Computed values

Y2ScBN4 (space group P2/m)
functional: GW (G0W0@PBE)
remark: doubtful: the step to a band edge, which was taken from another method's bands, may not hold here
calculated band gap: 0.6 eV

Bi2Sb2Te3Se3, sheet, -0.8% biaxial strain in its plane
functional: DFT-PBE
calculated band gap: 0.5 eV

ScAl5N6 (space group C2/m), +1% uniaxial strain along [010]
functional: hybrid DFT (HSE06)
calculated band gap: 3.9 eV

PbLi8O6 (space group No. 148), (11-20) plane strained biaxially by -3%
functional: DFT-PBEsol
calculated band gap: 2.7 eV